LiZnSi [#187]; r²SCAN; magnetization M 0.00 μB per atom
wurtz-stannite Ag2CdGeS4; r2SCAN+rVV10; magnetization M 0.00 μB per atom
Sc3Ni7B2 [Cmmm]; r²SCAN; magnetization M 0.00 μB per atom
ordered Mg0.5Cd0.25Zn0.25Te [#82]; r²SCAN; magnetization M 0.00 μB per atom
Co4ZnAl3 [#229]; r²SCAN; magnetization M 0.00 μB per atom
AlV2O2(BO3) [#55]; r2SCAN+U; magnetization M 0.00 μB per atom
MgAl2ZrN4 [#164]; r²SCAN; magnetization M 0.00 μB per atom
W6PoSe6S5 [#157]; r2SCAN+D4; magnetization M 0.00 μB per atom
ZrTiRh [#38]; r²SCAN; magnetization M 0.00 μB per atom
RaCu2ThS4 [#8]; r²SCAN; magnetization M 0.00 μB per atom
Na3Al2V3O12 [#230]; r2SCAN+U; magnetization M 0.00 μB per atom
Sn(SO4)F2 [#85]; r2SCAN+rVV10; magnetization M 0.00 μB per atom
RbSi5P3 [Pmmn]; r2SCAN+rVV10; magnetization M 0.00 μB per atom
CsBe6Si9P15 [#8]; r2SCAN+rVV10; magnetization M 0.00 μB per atom
Ti2Te3S [C2/m]; r2SCAN+rVV10; magnetization M 0.00 μB per atom
CsSc4Ir12Zn2Ge2 [#139]; r²SCAN; magnetization M 0.00 μB per atom
SrPd4O5 [I4/m]; PBEsol; magnetization M 0.00 μB per atom
ScZrTe2 [#164]; r²SCAN (remark: the magnetic order is undecided); magnetization M 0.00 μB per atom
Mg2CdBe2Te5 [#5]; r2SCAN+rVV10; magnetization M 0.00 μB per atom
Cs5AsS4 [Cmc21]; HSE06+D3; magnetization M 0.00 μB per atom
ZrNiGe [#62]; r²SCAN; magnetization M 0.00 μB per atom
Ta9Sn3N4 [#162]; PBEsol; magnetization M 0.00 μB per atom
Zr2PbO [#164]; r²SCAN; magnetization M 0.00 μB per atom
AlTaO4 [#152]; r²SCAN; magnetization M 0.00 μB per atom
ZrNbNi6 [#187]; r²SCAN; magnetization M 0.00 μB per atom
Ca2AuSi3 [#69]; r²SCAN; magnetization M 0.00 μB per atom
Sr3Sn4As5 [P-3m1]; r2SCAN+rVV10; magnetization M 0.00 μB per atom
LaSc2AlN4 [#63]; r2SCAN+rVV10; magnetization M 0.00 μB per atom
Zn2In2O5 [#160]; HSE06; magnetization M 0.00 μB per atom
Ti2IrSn [#139]; PBEsol; magnetization M 0.00 μB per atom
Hf2Ge2PS [#129]; r²SCAN; magnetization M 0.00 μB per atom
Bi8In3IrTa4O28 [#1]; HSE06; magnetization M 0.00 μB per atom